CoSi₂ growth by thermal ALD on silicon-terminated CoSi₂(111) from cobalt acetylacetonate, Co(acac)2, then Si₂Cl₆ and finally H₂, doses: 10 Pa for 2 s then 100 Pa for 10 s then 100 Pa for 10 s, with 5 s purges, acac: acetylacetonate by a mean-field microkinetic model on rev-vdW-DF2 (worse than guessing on published processes) (remark: this model missed its lab check; growth from the precursor alone may be false; the model has no sink for the precursor's carbon, so any that stays limits growth; saturation is unsure, as dense layers rebuild the surface; no growth of CoSi2, with solid SiO2 favoured; that may be false, as this functional puts deposition too far uphill) → net GPC (Co, 100 °C) 0.00 atoms/nm², net GPC (Si, 100 °C) 0.00 atoms/nm², net GPC (Co, 200 °C) 0.00 atoms/nm², net GPC (Si, 200 °C) 0.00 atoms/nm²